Computed values

Q: What does vdW-DF-C09 give for ordered Ge0.5Si0.5O2 (Cmmm) (uniaxial [100] strain of +0.5%)?
A: The elastic strain energy is 0.333 meV atom⁻¹ and the uniaxial stress (tension positive) is 2.255 GPa.

Task: estimate the PBE result for CSi2 (P3m1).
Answer: volume per atom 13.0 Å^3/atom

Task: estimate the PBE result for LaBa2NbO6 (Amm2).
Answer: theoretical density 5.428 g/cm^3, average nearest-neighbor distance ⟨dNN⟩ 2.159 Å, cell parameter a 8.352 Å, lattice parameter b 6.533 Å, c lattice constant 6.755 Å and avg. NN distance at the Ba site (3 neighbors) 2.729 Å

Q: What does PBEsol give for VNb2TaO8 (P2/m) (ε_biax = -1% in the (100) plane)?
A: The volume per atom is 11.2 Å^3/atom.

Q: What does SevenNet-l3i5 (machine-learned potential) give for NaLiY2Te4 (Cm)?
A: The VRH shear modulus G is 13.94 GPa, the E_VRH is 34.90 GPa, the Voigt-Reuss-Hill Poisson ratio ν_VRH is 0.252, the polycrystalline longitudinal sound velocity is 2.942 km s⁻¹, the speed of sound (shear waves, polycrystal) is 1.694 km s⁻¹ and the θD^el is 178.9 K.

Task: estimate the PBE+D3(BJ) result for ZrPtP2F2 (Pm).
Answer: E_form -1.55 eV/atom

Task: estimate the MACE-MPA-0 (machine-learned potential) result for NbAs (niobium monoarsenide) (I4_1md).
Answer: VRH shear modulus G 96.12 GPa, E_VRH 244.1 GPa, elastic tensor component C11 323.7 GPa, elastic tensor component C12 144.8 GPa, elastic tensor component C13 115.6 GPa and elastic tensor component C33 225.5 GPa

Experimentally, ZnTe0.5Se0.5 (alloy, F-43m) has a band gap of 2.3 eV.
Q: What does HSE06 give for ordered ZnTe0.5Se0.5 (P3m1)?
A: The calculated VBM–CBM gap is 1.51 eV.

Q: What does PBEsol give for TiZr2NbSi4 (Pmmm) (-1.2% biaxial strain in the (001) plane)?
A: The volume per atom is 15.9 Å^3/atom.

Q: What does PET-MAD-S 1.6+D3(BJ) (machine-learned potential) give for zinc blende aluminum monophosphide (uniaxial [001] strain of -0.75%)?
A: The elastic strain energy is 0.261 meV atom⁻¹ and the uniaxial stress (tension positive) is -0.591 GPa.

Task: estimate the r2SCAN result for WSeO6 (Pmma) (remark: doubtful: it includes the strain energy of another functional's geometry).
Answer: E_form -1.07 eV/atom

Task: estimate the PET-OMat-S (machine-learned potential) result for MnCoPt3Ni3 (P-4m2).
Answer: VRH shear modulus G 82.56 GPa, E_VRH 213.8 GPa, elastic tensor component C11 238.1 GPa, elastic tensor component C12 150.9 GPa, elastic tensor component C13 133.9 GPa and elastic tensor component C33 250.6 GPa

Experiment gives CoAl2O4 (Fd-3m) a formation enthalpy of -1947 kJ/mol (298 K).
Q: What does PBE give for cobalt(II) aluminate spinel?
A: The E_form is -2.38 eV/atom.

Task: estimate the rev-vdW-DF2 result for TiPtS4 (P2/m).
Answer: theoretical density 5.437 g/cm^3, average nearest-neighbor distance ⟨dNN⟩ 2.417 Å, cell parameter a 5.593 Å, lattice parameter b 3.492 Å, c lattice constant 5.806 Å and conventional unit-cell parameter β 91.64 deg

Task: estimate the AM05 result for InGaSb2 (Cm).
Answer: density of electronic states g(E) within roughly 0.2 eV on either side of the Fermi level 0.392 states/eV per atom

Q: What does PBE+U give for Mn5NiO8 (P1)?
A: The cell parameter a is 6.030 Å, the lattice parameter b is 6.039 Å and the c lattice constant is 6.046 Å.

Q: What does PBE give for CdZnSeTe (R3m)?
A: The lowest ω_opt(Γ) (< 0 if imaginary) is 39.04 cm⁻¹.

Task: estimate the LDA result for Pb2Cd3ZnSe6 (P4/mmm).
Answer: density of electronic states g(E) within roughly 0.4 eV on either side of the Fermi level 0.240 states/eV per atom

Task: estimate the SevenNet-l3i5 (machine-learned potential) result for SrH2GeO4 (I-42d).
Answer: volume per atom 11.7 Å^3/atom

Q: What does SevenNet-l3i5 (machine-learned potential) give for InCoO3 (Pm-3m)?
A: The incompressibility is 259 GPa.

Task: estimate the PBE result for TiVO4 (Cm).
Answer: maximum site-projected spin moment 0.985 μB

Q: What does PBEsol give for ScGa2AlN4 (P-42m)?
A: The elastic tensor component C13 is 143.7 GPa, the elastic tensor component C33 is 225.1 GPa and the elastic tensor component C44 is 105.2 GPa.

Task: estimate the PBE result for HfGe2SiO8 (C222).
Answer: E_form -2.23 eV/atom

Task: estimate the r2SCAN result for tetragonal germanium(IV) oxide (ε_biax = -0.5% in the (001) plane).
Answer: elastic strain energy 0.659 meV atom⁻¹ and average in-plane stress (tensile positive) -2.137 GPa